DFT results

a-Ga-Zn-O (cation ratio Ga:Zn = 5:1), O atom (bonded to 3 Ga at 1.85 to 1.89 Å), quenched sample no. 1, free of defects; r²SCAN (remark: such values missed their lab check; a learned potential made the glass); quadrupole coupling C_Q of ¹⁷O: 5.42 MHz; field-gradient asymmetry η: 0.27
amorphous-phase InGaZnO4, O atom (bonded to 2 In and 1 Ga; 3.83 Å from the defect) at an O vacancy (charge +2; the missing O was bonded to 2 In and 1 Ga; nearest metals In at 2.3 Å, In at 2.5 Å, Ga at 3.0 Å, In at 3.2 Å and Ga at 3.4 Å); LAK on r2SCAN geometries (remark: such values missed their lab check; a learned potential made the glass); quadrupole coupling C_Q of ¹⁷O: 4.97 MHz
a-In-Ga-O (cation ratio In:Ga = 1:5), O atom (bonded to 3 Ga; 3.36 Å from the defect) at an O vacancy (charge 0; the missing O was bonded to 3 Ga; nearest metals Ga at 1.4 Å, Ga at 1.5 Å, Ga at 2.3 Å, Ga at 2.7 Å and Ga at 3.4 Å); HSE06 on r2SCAN geometries (remark: such values missed their lab check; a learned potential made the glass; includes a lasting rearrangement of the glass; the sign means little, as η is near 1); quadrupole coupling C_Q of ¹⁷O: 5.45 MHz
amorphous mixed oxide of indium, gallium and zinc in the atomic proportions 2:1:1, O atom (bonded to 3 In at 2.03 to 2.16 Å), quenched sample no. 4, free of defects; r2SCAN with semicore states (remark: such values missed their lab check; a learned potential made the glass); quadrupole coupling C_Q of ¹⁷O: 5.51 MHz
amorphous In-Ga-Zn oxide (In:Ga:Zn = 5:1:6), O atom (bonded to 2 In and 1 Ga; 3.36 Å from the defect) at interstitial H (charge +1; as a hydroxyl; nearest metals Zn at 2.5 Å, Zn at 2.6 Å, In at 2.6 Å, In at 2.6 Å and In at 2.8 Å); HSE06 on r2SCAN geometries (remark: such values missed their lab check; a learned potential made the glass); quadrupole coupling C_Q of ¹⁷O: 5.35 MHz
amorphous mixed oxide of indium, gallium and zinc in the atomic proportions 4:2:3, O atom (bonded to 1 In and 2 Zn; 3.51 Å from the defect) at an O vacancy (charge 0; the missing O was bonded to 2 In and 2 Zn; nearest metals In at 2.1 Å, Zn at 2.1 Å, Zn at 2.6 Å, In at 3.2 Å and In at 3.5 Å); r²SCAN (remark: such values missed their lab check; a learned potential made the glass; it may ionize in a larger cell; includes a lasting rearrangement of the glass); quadrupole coupling C_Q of ¹⁷O: 5.52 MHz; field-gradient asymmetry η: 0.26
amorphous mixed oxide of indium, gallium and zinc in the atomic proportions 2:2:1, O atom (bonded to 1 In, 2 Ga and 1 Zn at 1.86 to 2.57 Å), quenched sample no. 8, free of defects; HSE06 on r2SCAN geometries (remark: such values missed their lab check; a learned potential made the glass); quadrupole coupling C_Q of ¹⁷O: 4.06 MHz
amorphous Ga-Zn oxide (Ga:Zn = 1:2), O atom (bonded to 4 Zn; 2.43 Å from the defect) at interstitial H (charge +1; as a hydroxyl; nearest metals Zn at 2.3 Å, Zn at 2.4 Å, Ga at 2.5 Å, Zn at 2.5 Å and Zn at 2.6 Å); LAK on r2SCAN geometries (remark: such values missed their lab check; a learned potential made the glass); quadrupole coupling C_Q of ¹⁷O: 2.34 MHz
a-In-Zn-O (cation ratio In:Zn = 2:1), O atom (bonded to 2 In and 2 Zn; 3.51 Å from the defect) at interstitial H (charge +1; as a hydroxyl; nearest metals Zn at 2.4 Å, In at 2.7 Å, In at 2.7 Å, Zn at 2.8 Å and In at 2.9 Å); r²SCAN (remark: such values missed their lab check; a learned potential made the glass; includes a lasting rearrangement of the glass; the sign means little, as η is near 1); quadrupole coupling C_Q of ¹⁷O: 3.26 MHz; field-gradient asymmetry η: 0.95
a-In-Zn-O (cation ratio In:Zn = 1:1), O atom (of a hydroxyl; neighbours In at 2.24 Å (which has 5 O), In at 2.31 Å (5 O), In at 2.52 Å (6 O); H at 0.971 Å; 0.97 Å from the defect) at interstitial H (charge -1; as a hydroxyl; nearest metals In at 2.7 Å, In at 2.7 Å, In at 2.9 Å, In at 3.1 Å and Zn at 3.1 Å); HSE06 on r2SCAN geometries (remark: such values missed their lab check; a learned potential made the glass; it may ionize in a larger cell; metals trap two of the electrons, and in HSE06 such forms are almost never as stable as charge +1; includes a lasting rearrangement of the glass); quadrupole coupling C_Q of ¹⁷O: -5.79 MHz; field-gradient asymmetry η: 0.67
amorphous mixed oxide of indium, gallium and zinc in the atomic proportions 1:1:4, O atom (bonded to 4 Zn; 3.47 Å from the defect) at an O vacancy (charge 0; the missing O was bonded to 4 Zn; nearest metals Zn at 1.7 Å, Zn at 1.9 Å, Zn at 1.9 Å, Zn at 3.0 Å and In at 3.4 Å); r²SCAN (remark: such values missed their lab check; a learned potential made the glass; the sign means little, as η is near 1); quadrupole coupling C_Q of ¹⁷O: -2.30 MHz; field-gradient asymmetry η: 0.98
amorphous Ga-Zn oxide (Ga:Zn = 1:5), O atom (bonded to 1 Ga and 3 Zn at 1.88 to 2.17 Å), defect-free, quenched sample 1; r²SCAN (remark: such values missed their lab check; a learned potential made the glass; the sign means little, as η is near 1); quadrupole coupling C_Q of ¹⁷O: -2.42 MHz; field-gradient asymmetry η: 0.98